Computed values

RuOF4* → RuOF3* + F* on Ru(0001) with 11.8 × 10¹⁴ F atoms/cm² present beforehand, 1.02 nm² surface supercell | RPBE//rev-vdW-DF2 (remark: it binds differently on the clean surface) | transition-state destabilisation relative to the clean surface, both energies referenced to the gas (positive = less stable): 6.37 eV